beryllium-doped GaAs with a dopant concentration of 10^20.35 cm⁻³, grown at 900 °C and anion share 0.7 | VASP (PBEsol with hybrid band edges) | log₁₀ of the valence-band hole concentration in cm⁻³: 20.22 | dopant supersaturation: -0.0298 eV
Ga-doped Ge with a doping level of 10^20.42 cm⁻³ and a growth temperature of 700 °C | VASP (PBEsol with hybrid band edges) | log₁₀ of the valence-band hole concentration in cm⁻³: 20.42 | common logarithm of the solubility per cubic centimeter: 20.49
GaAs–GaP alloy (20% GaP) doped with Be to 10^17.23 cm⁻³, grown at 650 °C, anion share 0.4 and a hydrogen partial pressure of 10^−1 bar, with a post-growth anneal at 550 °C | VASP (PBEsol with hybrid band edges) | log₁₀ of the valence-band hole concentration in cm⁻³: 17.20 | common logarithm of the solubility per cubic centimeter: 19.38 | dopant supersaturation: -0.785 eV
beryllium-doped GaSb with a dopant concentration of 10^18.55 cm⁻³, grown at 700 °C and anion share 0.7 | VASP (PBEsol with hybrid band edges) | log₁₀ of the valence-band hole concentration in cm⁻³: 18.65 | decimal logarithm of the compensation charge density in cm⁻³: 15.51 | dopant supersaturation: -0.578 eV
germanium-doped AlSb with a dopant concentration of 10^18.5 cm⁻³, grown at 900 °C and anion share 0 | VASP (PBEsol with hybrid band edges) | log₁₀ of the valence-band hole concentration in cm⁻³: 18.49 | acceptor ionisation energy: 0.0310 eV | common logarithm of the solubility per cubic centimeter: 20.16 | dopant supersaturation: -0.576 eV
CuI, doped with 10^16.5 cm⁻³ Li, grown at 190 °C with anion share 1 | VASP (PBEsol with hybrid band edges) | log₁₀ of the valence-band hole concentration in cm⁻³: 18.99 | acceptor ionisation energy: 0.150 eV | decimal logarithm of the compensation charge density in cm⁻³: 15.93 | common logarithm of the solubility per cubic centimeter: 21.14 | dopant supersaturation: -0.427 eV
hexagonal 4H-SiC grown at T = 1525 °C (anion share 1) and doped to 10^20.7 cm⁻³ with aluminum and to 10^19.8 cm⁻³ with germanium | Our DFT code (r²SCAN) | log₁₀ of the valence-band hole concentration in cm⁻³: 20.70 | acceptor ionisation energy: 0.160 eV | common logarithm of the solubility per cubic centimeter: 19.96 | dopant supersaturation: 0.592 eV
beryllium-doped BAs with a dopant concentration of 10^18.78 cm⁻³, grown at 900 °C and anion share 0 | VASP (PBEsol) | log₁₀ of the valence-band hole concentration in cm⁻³: 18.78 | dopant supersaturation: -0.458 eV